{"formula": "MnPdF4", "sg": "P2, #3", "xc": "r²SCAN+U", "heat of formation [eV/atom]": -2.2}
{"formula": "ReMn7N2", "sg": "P4/mmm, #123", "xc": "r2SCAN", "heat of formation [eV/atom]": -0.2}
{"formula": "Cr3F7", "sg": "C2/c, #15", "xc": "r²SCAN+U", "heat of formation [eV/atom]": -2.8}
{"formula": "CaSc2ThO6", "sg": "Pmn2_1, #31", "xc": "r2SCAN", "heat of formation [eV/atom]": -3.8}
{"formula": "La6Ru3I2", "sg": "P-3m1, #164", "xc": "PBEsol", "heat of formation [eV/atom]": -0.6}
{"formula": "antifluorite Li2S", "sg": "Fm-3m", "xc": "PBEsol", "heat of formation [eV/atom]": -1.4, "experiment": "formation enthalpy -441.4 kJ/mol (298.15 K)"}
{"formula": "HeCoF3", "sg": "P4/mbm", "xc": "HSE06", "heat of formation [eV/atom]": -1.8}
{"formula": "Li5Ge2", "sg": "Immm", "xc": "PBE", "heat of formation [eV/atom]": -0.3}
{"formula": "Zr6N7", "sg": "R3", "xc": "r2SCAN", "heat of formation [eV/atom]": -1.6}
{"formula": "La2Cr3Au9", "sg": "P-4m2, #115", "xc": "PBE", "heat of formation [eV/atom]": -0.4}
{"formula": "PtRh2O4", "sg": "P2/m", "xc": "r2SCAN", "heat of formation [eV/atom]": -0.7}
{"formula": "RbAuSe2", "sg": "C2/m, #12", "xc": "HSE06", "heat of formation [eV/atom]": -0.6}
{"formula": "Ba2LaSc3O8", "sg": "P4mm, #99", "xc": "PBE", "heat of formation [eV/atom]": -3.2}
{"formula": "inverse spinel nickel manganite", "sg": "Imma, #74", "xc": "r²SCAN+rVV10", "heat of formation [eV/atom]": -1.9}
{"formula": "ordered Mg0.6Hg0.4Se", "sg": "I-4m2, #119", "xc": "HSEsol", "heat of formation [eV/atom]": -1.0}
{"formula": "KPbP", "sg": "R3m", "xc": "r²SCAN+rVV10", "heat of formation [eV/atom]": -0.4}